SiO₂ glass of ordinary density modelled by the bond-switching method, one Ar atom, at one cell's bottleneck, in a ring of 7 Si and 7 O atoms, centred 2.33 Å from the nearest atom of the undisturbed glass, closest contact Ar to O 2.58 Å; r²SCAN+rVV10 (remark: the glass is a bond-switching model); hop length: 4.9 Å; largest shift in position of a glass atom from before to after the hop: 0.2 Å; saddle-point energy of that single hop relative to its higher-energy endpoint (lower-precision settings): 0.77 eV; barrier height of that single hop above the lower of its two minima, at coarser numerical settings: 1.08 eV
organosilicate glass (SiCOH) in porous form (methyl:Si = 2:3, cell formula Si₂₇C₁₈O₄₅H₅₄), one triplet O2 molecule, at one cell's bottleneck, centred 2.96 Å from the nearest atom of the undisturbed glass, closest contact O to H 2.92 Å; r²SCAN+rVV10 (remark: the glass is a bond-switching model; the search can miss sites where the gas takes an electron or reacts; a lower path may be missing; the top is approximate, as no saddle converged); hop length: 1.8 Å; largest shift in position of a glass atom from before to after the hop: 0.1 Å; saddle-point energy of that single hop relative to its higher-energy endpoint (lower-precision settings): 0.00 eV; barrier height of that single hop above the lower of its two minima, at coarser numerical settings: 0.01 eV
amorphous SiOCN (hydrogen content 11 at.%, cell composition Si₄₀O₄₀N₁₈C₁₀H₁₄), one triplet O2 molecule, at one cell's bottleneck, in a ring of 11 Si, 1 C, 3 N and 7 O atoms, centred 2.2 Å from the nearest atom of the undisturbed glass, closest contact O to H 2.36 Å; r²SCAN+rVV10 (remark: the glass is a bond-switching model; the search can miss sites where the gas takes an electron or reacts); hop length: 5.1 Å; largest shift in position of a glass atom from before to after the hop: 0.1 Å; saddle-point energy of that single hop relative to its higher-energy endpoint (lower-precision settings): 0.25 eV; barrier height of that single hop above the lower of its two minima, at coarser numerical settings: 0.25 eV
Si₄₀C₄₄H₆₀ model of a-SiC:H at 42 at% H, one NH3 molecule, at one cell's bottleneck, in a ring of 9 Si and 9 C atoms, centred 1.17 Å from the nearest atom of the undisturbed glass, closest contact H to H 1.51 Å; r²SCAN+rVV10 (remark: the glass is a bond-switching model; a lower path may be missing); hop length: 5.7 Å; largest shift in position of a glass atom from before to after the hop: 1.5 Å; saddle-point energy of that single hop relative to its higher-energy endpoint (lower-precision settings): 0.13 eV; barrier height of that single hop above the lower of its two minima, at coarser numerical settings: 1.89 eV
phosphosilicate glass (P/Si molar ratio 0.125, simulated as Si₃₂P₄O₇₄), one Ne atom, at one cell's bottleneck, in a ring of 10 Si, 1 P and 11 O atoms, centred 2.21 Å from the nearest atom of the undisturbed glass, closest contact Ne to O 2.41 Å; r²SCAN+rVV10 (remark: the glass is a bond-switching model); hop length: 6.5 Å; largest shift in position of a glass atom from before to after the hop: 0.0 Å; saddle-point energy of that single hop relative to its higher-energy endpoint (lower-precision settings): 0.43 eV; barrier height of that single hop above the lower of its two minima, at coarser numerical settings: 0.43 eV
carbon-doped oxide (SiCOH) with one CH3 per Si (amorphous Si₂₂C₂₂O₃₃H₆₆ model), one HCl molecule, at one cell's bottleneck, centred 1.94 Å from the nearest atom of the undisturbed glass, closest contact H to O 1.60 Å; r²SCAN+rVV10 (remark: the glass is a bond-switching model; a lower path may be missing); hop length: 1.3 Å; largest shift in position of a glass atom from before to after the hop: 3.3 Å; saddle-point energy of that single hop relative to its higher-energy endpoint (lower-precision settings): 0.05 eV; barrier height of that single hop above the lower of its two minima, at coarser numerical settings: 0.48 eV
HfSiO₄ in non-crystalline form, one N2 molecule, at one cell's bottleneck, in a ring of 4 Hf, 2 Si and 6 O atoms, centred 1.96 Å from the nearest atom of the undisturbed glass, closest contact N to O 2.51 Å; r²SCAN+rVV10 (remark: a learned potential made the glass); hop length: 5.5 Å; largest shift in position of a glass atom from before to after the hop: 0.8 Å; saddle-point energy of that single hop relative to its higher-energy endpoint (lower-precision settings): 0.72 eV; barrier height of that single hop above the lower of its two minima, at coarser numerical settings: 1.25 eV